Fe at an interstitial site (Fe_i) in rhombohedral BaTiO3 (under the most favourable growth conditions for the dopant, Δμ_Fe = 0 eV relative to the elemental phase) was studied in r2SCAN with HSE06 band edges (remark: a lower state may be missing; not checked against measurements), where its defect formation energy ΔHD,q (q = +4, EF = EV) equals -5.54 eV, its defect formation energy ΔHD,q (q = +3, EF = EV) equals -4.61 eV, its defect formation energy ΔHD,q (q = +2, EF = EV) equals -1.91 eV, its defect formation energy ΔHD,q (q = +1, EF = EV) equals 1.24 eV and its formation energy for EF in the middle of the band gap equals 1.33 eV.

Na replacing Al (Na_Al) in InAlP2 (space group P-4m2) (optimal growth conditions for doping, Na at -0.73 eV and Al at -1.21 eV on a chemical-potential scale where the pure elements are 0) was studied in r2SCAN with HSE06 band edges (remark: not checked against measurements), where its defect formation energy ΔHD,q (q = -2, EF = EV) equals 4.21 eV and its formation energy for EF in the middle of the band gap equals 1.95 eV.

Co at an interstitial site (Co_i) in InAl3As4 (space group P-43m) (ordered alloy, under the most favorable growth conditions for the defect, Δμ_Co = -0.17 eV relative to the elemental phase) was studied in r2SCAN with HSE06 band edges (remark: a lower state may be missing; not checked against measurements), where its defect formation energy ΔHD,q (q = +2, EF = EV) equals 0.77 eV, its defect formation energy ΔHD,q (q = +1, EF = EV) equals 0.84 eV, its defect formation energy ΔHD,q (q = 0, EF = EV) equals 2.44 eV, its defect formation energy ΔHD,q (q = -1, EF = EV) equals 4.43 eV, its defect formation energy ΔHD,q (q = -2, EF = EV) equals 6.62 eV and its defect formation energy ΔHD,q (q = -3, EF = EV) equals 9.20 eV.

Within r2SCAN with HSE06 band edges, K on Ge's site in rutile GeO2 (space group P42/mnm) (in the growth that favours it most, with chemical potentials relative to the elements of -3.05 eV for K and -3.25 eV for Ge) (remark: not converged with the cell's size; not checked against measurements) is found to have a defect formation energy ΔHD,q (q = -3, EF = EV) of 15.70 eV.

Within r2SCAN+rVV10 with HSE06 band edges + a hydrogenic model with r2SCAN's band mass, Li on Ga's site in GaAlSb2 (space group P-4m2) (an ordered alloy, in the growth that favours it most, with chemical potentials relative to the elements of -1.01 eV for Li and -0.41 eV for Ga) (remark: not checked against measurements) is found to have a defect formation energy ΔHD,q (q = 0, EF = EV) of 2.16 eV and a defect formation energy ΔHD,q (q = -1, EF = EV) of 2.18 eV.

Within HSE06, Al at an interstitial site (Al_i) in Zn4SeS3 (space group P-43m) (ordered structure, atoms exchanged with the bulk elements) (remark: a lower state may be missing; the guest may have taken a host atom's site; not checked against measurements) is found to have a defect formation energy ΔHD,q (q = +1, EF = EV) of 1.43 eV.

Within r2SCAN with HSE06 band edges, Fe replacing Ga (Fe_Ga) in GaAl3P4 (space group P-43m) (chemically ordered alloy, growth conditions giving the lowest formation energy, Δμ(Fe) = -0.51 eV, Δμ(Ga) = -0.66 eV with respect to elemental Fe and Ga) (remark: not checked against measurements) is found to have a defect formation energy ΔHD,q (q = +2, EF = EV) of 1.94 eV, a defect formation energy ΔHD,q (q = 0, EF = EV) of 1.50 eV, a defect formation energy ΔHD,q (q = -1, EF = EV) of 2.87 eV, a defect formation energy ΔHD,q (q = -2, EF = EV) of 5.43 eV and a formation energy for EF in the middle of the band gap of 1.50 eV.

Cu replacing Hf (Cu_Hf) in 1T-HfS2 (space group P-3m1) (using elemental reference phases for the atomic chemical potentials) was studied in HSE06 (remark: a hybrid suits this metal reservoir poorly; not checked against measurements), where its defect formation energy ΔHD,q (q = +1, EF = EV) equals 7.20 eV and its defect formation energy ΔHD,q (q = -1, EF = EV) equals 7.55 eV.

Within r2SCAN with HSE06 band edges, Cu replacing Al (Cu_Al) in zinc blende AlP (space group F-43m) (optimal growth conditions for doping, Cu at -0.08 eV and Al at -1.28 eV on a chemical-potential scale where the pure elements are 0) (remark: not checked against measurements) is found to have a defect formation energy ΔHD,q (q = 0, EF = EV) of 1.92 eV and a defect formation energy ΔHD,q (q = -2, EF = EV) of 4.36 eV.

Within r2SCAN with HSE06 band edges, Sn replacing As (Sn_As) in CuAu-ordered GaAlAs2 (space group P-4m2) (chemically ordered alloy, growth conditions giving the lowest formation energy, Δμ(Sn) = 0 eV, Δμ(As) = -0.9 eV with respect to elemental Sn and As) (remark: the defect may not keep this charge in a larger cell; not checked against measurements) is found to have a defect formation energy ΔHD,q (q = +3, EF = EV) of 2.53 eV and a defect formation energy ΔHD,q (q = +2, EF = EV) of 2.02 eV.

Au on Al's site in Al4Sb3As (space group P-43m) (an ordered alloy, in the growth that favours it most, with chemical potentials relative to the elements of -0.42 eV for Au and -0.48 eV for Al) was studied in r2SCAN+rVV10 with HSE06 band edges (remark: not converged with the cell's size; not checked against measurements), where its defect formation energy ΔHD,q (q = +1, EF = EV) equals 1.99 eV.

Within r2SCAN with HSE06 band edges, Co replacing Hf (Co_Hf) in HfZrO4 (space group P-1) (chemically ordered alloy, growth conditions giving the lowest formation energy, Δμ(Co) = -1.77 eV, Δμ(Hf) = -9.21 eV with respect to elemental Co and Hf) (remark: the defect may not keep this charge in a larger cell; an unsure finite-size correction; not checked against measurements) is found to have a defect formation energy ΔHD,q (q = -4, EF = EV) of 17.65 eV and a defect formation energy ΔHD,q (q = -5, EF = EV) of 23.41 eV.

Au at an interstitial site (Au_i) in wurtzite CdS (under the most favourable growth conditions for the dopant, Δμ_Au = 0 eV relative to the elemental phase) was studied in r2SCAN+rVV10 with HSE06 band edges (remark: a lower state may be missing; not checked against measurements), where its defect formation energy ΔHD,q (q = +1, EF = EV) equals 0.01 eV, its defect formation energy ΔHD,q (q = -1, EF = EV) equals 4.45 eV and its formation energy for EF in the middle of the band gap equals 1.12 eV.

Within r2SCAN with HSE06 band edges, Pt replacing Zn (Pt_Zn) in sphalerite (ZnS) (optimal growth conditions for doping, Pt at -0.2 eV and Zn at -1.07 eV on a chemical-potential scale where the pure elements are 0) (remark: the defect may not keep this charge in a larger cell; an unsure finite-size correction; not checked against measurements) is found to have a defect formation energy ΔHD,q (q = +3, EF = EV) of 2.13 eV.

Within HSE06, K replacing Sc (K_Sc) in cubic Sc2O3 (8a site, 6-fold coordinated by O, average neighbour distance 2.12 Å, with elemental reservoirs) (remark: a hybrid suits this metal reservoir poorly; not checked against measurements) is found to have a defect formation energy ΔHD,q (q = -2, EF = EV) of 13.46 eV.

Within r2SCAN with HSE06 band edges, Y replacing Al (Y_Al) in Ga7AlAs8 (space group F-43m) (chemically ordered alloy, growth conditions giving the lowest formation energy, Δμ(Y) = -2.73 eV, Δμ(Al) = -0.34 eV with respect to elemental Y and Al) (remark: not checked against measurements) is found to have a defect formation energy ΔHD,q (q = 0, EF = EV) of 2.38 eV and a formation energy for EF in the middle of the band gap of 2.38 eV.

Within r2SCAN with HSE06 band edges, Pd at an interstitial site (Pd_i) in cubic BAs (under the most favourable growth conditions for the dopant, Δμ_Pd = -1.03 eV relative to the elemental phase) (remark: a lower state may be missing; the defect may not keep this charge in a larger cell; not checked against measurements) is found to have a defect formation energy ΔHD,q (q = +1, EF = EV) of 5.65 eV.

Interstitial Mo in ferroelectric LiNbO3 (space group R3c) (in the growth that favours it most, with chemical potentials relative to the elements of 0 eV for Mo) was studied in r2SCAN with HSE06 band edges (remark: a lower state may be missing; not checked against measurements), where its defect formation energy ΔHD,q (q = +1, EF = EV) equals -1.40 eV.

Ti replacing Sb (Ti_Sb) in orthorhombic Sb2Se3 (Wyckoff 4c, CN = 5 (Se), d_avg = 2.84 Å, growth conditions minimizing the formation energy, with μ_Ti − μ_Ti(element) = -2.97 eV and μ_Sb − μ_Sb(element) = 0 eV) was studied in r2SCAN+rVV10 with HSE06 band edges (remark: a lower state may be missing; not checked against measurements), where its defect formation energy ΔHD,q (q = +1, EF = EV) equals -0.04 eV, its defect formation energy ΔHD,q (q = 0, EF = EV) equals 1.12 eV, its defect formation energy ΔHD,q (q = -2, EF = EV) equals 3.59 eV and its formation energy for EF in the middle of the band gap equals 0.67 eV.

Within HSE06, Cd replacing Pb (Cd_Pb) in antiferroelectric PbZrO3 (4h position coordinated to 8 O (mean distance 2.73 Å), μi referenced to the elemental phases) (remark: not checked against measurements) is found to have a defect formation energy ΔHD,q (q = +2, EF = EV) of -0.34 eV.

Within r2SCAN with HSE06 band edges, C replacing Zn (C_Zn) in MgZnO2 (space group Pmc21) (chemically ordered alloy, growth conditions giving the lowest formation energy, Δμ(C) = 0 eV, Δμ(Zn) = -0.74 eV with respect to elemental C and Zn) (remark: the host itself is unstable; the chemical potentials are unsure; not checked against measurements) is found to have a defect formation energy ΔHD,q (q = +2, EF = EV) of -1.50 eV, a defect formation energy ΔHD,q (q = 0, EF = EV) of 5.17 eV and a formation energy for EF in the middle of the band gap of 2.37 eV.

Within r2SCAN with HSE06 band edges, Hf on In's site in InAl3P4 (space group P-43m) (an ordered alloy, in the growth that favours it most, with chemical potentials relative to the elements of -2.12 eV for Hf and 0 eV for In) (remark: not checked against measurements) is found to have a defect formation energy ΔHD,q (q = +1, EF = EV) of 0.75 eV, a defect formation energy ΔHD,q (q = -1, EF = EV) of 5.44 eV and a formation energy for EF in the middle of the band gap of 1.95 eV.

Within HSE06, Cr replacing Bi (Cr_Bi) in rhombohedral Bi2Te3 (space group R-3m) (using elemental reference phases for the atomic chemical potentials) (remark: a hybrid suits this metal reservoir poorly; not checked against measurements) is found to have a defect formation energy ΔHD,q (q = -1, EF = EV) of 0.27 eV.

Er replacing Si (Er_Si) in zircon-type ZrSiO4 (optimal growth conditions for doping, Er at -8.2 eV and Si at -7.11 eV on a chemical-potential scale where the pure elements are 0) was studied in r2SCAN with HSE06 band edges + a polaron self-interaction correction (remark: not converged with the cell's size; the guest's 4f shell is frozen; not checked against measurements), where its defect formation energy ΔHD,q (q = 0, EF = EV) equals 5.37 eV.